[ωB97X-D3(BJ)] gaseous OsH3⁺, triplet, cation of: osmium trihydride: Hirshfeld charge on Os = 0.79 e, min. signed Hirshfeld charge on one H atom = 0.04 e, most positive hydrogen Hirshfeld atomic charge = 0.08 e, spin population (Hirshfeld) of the osmium atom = 1.99, least positive Hirshfeld spin population of any hydrogen atom = 0.00, highest Hirshfeld-partitioned spin population at a single H center = 0.01
[ωB97X-D3(BJ)] gaseous OsO2Cl⁻, singlet, anion of: chlorodioxoosmium: Hirshfeld charge on Os = 0.15 e, charge on each oxygen atom by Hirshfeld partitioning = -0.40 e, Hirshfeld charge on Cl = -0.34 e
[ωB97X-D3(BJ)] gaseous OsO2⁺, doublet, cation of: osmium dioxide: Hirshfeld charge on Os = 1.12 e, charge on each oxygen atom by Hirshfeld partitioning = -0.06 e, spin population (Hirshfeld) of the osmium atom = 0.80, integrated spin density on each O atom (Hirshfeld partitioning) = 0.10
[ωB97X-D3(BJ)] gaseous OsS3⁺, doublet, cation of: osmium trisulfide: Hirshfeld charge on Os = 0.46 e, charge on each sulfur atom by Hirshfeld partitioning = 0.18 e, spin population (Hirshfeld) of the osmium atom = 0.54, integrated spin density on each S atom (Hirshfeld partitioning) = 0.15
[ωB97X-D3(BJ)] gaseous OsF2⁺, sextet, cation of: osmium difluoride: Hirshfeld charge on Os = 1.26 e, charge on each fluorine atom by Hirshfeld partitioning = -0.13 e, spin population (Hirshfeld) of the osmium atom = 4.40, integrated spin density on each F atom (Hirshfeld partitioning) = 0.30
[ωB97X-D3(BJ)] gaseous OsO3⁻, doublet, anion of: osmium trioxide: Hirshfeld charge on Os = 0.29 e, min. signed Hirshfeld charge on one O atom = -0.45 e, most positive oxygen Hirshfeld atomic charge = -0.42 e, spin population (Hirshfeld) of the osmium atom = 0.55, least positive Hirshfeld spin population of any oxygen atom = 0.05, highest Hirshfeld-partitioned spin population at a single O center = 0.36